alpha-Al$_2$O$_3$ [R-3c, no. 167], Mg-N pair (MgAl–NO), charge 0, spin 1, about C1 symmetry, nucleus: Mg with 5 O at 1.90 to 2.13 Å and 1 N at 2.30 Å, part of the defect, 2.3 Å from the atom with the most spin
functional: DD-PBE0 on HSE06 geometries
remark: the isotropic part lacks core polarization
²⁵Mg isotropic hyperfine coupling constant: 0.86 MHz
axial component b of the ²⁵Mg hyperfine tensor (A$_∥$ = A$_{iso}$ + 2b): -0.61 MHz

B1 MgO, B-B pair (BMg–BMg), charge -1, spin 1/2, about C2v symmetry, nucleus: Mg with 6 O at 1.91 to 2.14 Å, 4.4 Å from the atom with the most spin, mean of 2 alike
functional: PBEsol on HSE06 geometries
remark: the isotropic part lacks core polarization
²⁵Mg isotropic hyperfine coupling constant: -6.68 MHz
axial component b of the ²⁵Mg hyperfine tensor (A$_∥$ = A$_{iso}$ + 2b): -0.43 MHz

hexagonal BN, Mg-H pair (Mg$_{B}$–H$_{i}$), at the measured lattice, charge -1, spin 1/2, about Cs symmetry, nucleus: Mg with 4 N at 1.95 to 2.25 Å and 1 H at 2.07 Å, part of the defect, 2.36 Å from the atom with the most spin
functional: PBEsol on HSE06 geometries
remark: this charge is never the stable one; the isotropic part lacks core polarization
²⁵Mg isotropic hyperfine coupling constant: -54.1 MHz
axial component b of the ²⁵Mg hyperfine tensor (A$_∥$ = A$_{iso}$ + 2b): -3.75 MHz

4H-SiC, Mg substitutional on Si paired with a vanadium substitutional on Si, 4H polytype, charge -2, spin 1/2, on the quasi-cubic site of Si and the quasi-cubic site of Si, about C1 symmetry, nucleus: Mg with 4 C at 2.08 to 2.11 Å, part of the defect, 3.04 Å from the atom with the most spin
functional: DD-PBE0 on HSE06 geometries
remark: the isotropic part lacks core polarization
²⁵Mg isotropic hyperfine coupling constant: 0.90 MHz
axial component b of the ²⁵Mg hyperfine tensor (A$_∥$ = A$_{iso}$ + 2b): 0.25 MHz

beta-Si$_3$N$_4$ [P6$_3$/m, no. 176], Mg-Si pair (MgSi–SiN), charge -2, spin 1/2, on the N site with 3 Si at a mean 1.74 Å, about Cs symmetry, nucleus: Mg with 4 N at 1.89 to 2.29 Å and 1 Si at 2.46 Å, part of the defect, 2.46 Å from the atom with the most spin
functional: PBEsol on HSE06 geometries
remark: the isotropic part lacks core polarization
²⁵Mg isotropic hyperfine coupling constant: -8.69 MHz
axial component b of the ²⁵Mg hyperfine tensor (A$_∥$ = A$_{iso}$ + 2b): -2.26 MHz

bixbyite In2O3 [Ia-3], Mg on In's site next to interstitial F, charge -1, spin 1/2, on the In site with 6 O at a mean 2.18 Å, about C1 symmetry, nucleus: Mg with 6 O at 2.01 to 2.20 Å, part of the defect, 2.01 Å from the atom with the most spin
functional: PBEsol on HSE06 geometries
remark: a lower, rearranged state exists; the isotropic part lacks core polarization
²⁵Mg isotropic hyperfine coupling constant: 3.14 MHz
axial component b of the ²⁵Mg hyperfine tensor (A$_∥$ = A$_{iso}$ + 2b): -0.29 MHz

wurtzite AlN [P6$_3$mc, no. 186], C-Mg pair (CN–MgAl), charge +1, spin 1/2, about C1 symmetry, nucleus: Mg with 3 N at 1.99 to 2.05 Å and 1 C at 2.37 Å, part of the defect, 2.37 Å from the atom with the most spin
functional: r2SCAN on HSE06 geometries
remark: this charge is never the stable one; the isotropic part lacks core polarization
²⁵Mg isotropic hyperfine coupling constant: -4.26 MHz
axial component b of the ²⁵Mg hyperfine tensor (A$_∥$ = A$_{iso}$ + 2b): -1.58 MHz

m-ZrO$_2$, Mg-vacancy pair (MgZr–VO), charge -1, spin 1/2, on the O site with 3 Zr at a mean 2.09 Å, about C1 symmetry, nucleus: Mg with 6 O at 2.04 to 2.36 Å, part of the defect, 4.22 Å from the atom with the most spin
functional: hybrid DFT (HSE06)
remark: the isotropic part lacks core polarization
²⁵Mg isotropic hyperfine coupling constant: -2.45 MHz
axial component b of the ²⁵Mg hyperfine tensor (A$_∥$ = A$_{iso}$ + 2b): -0.35 MHz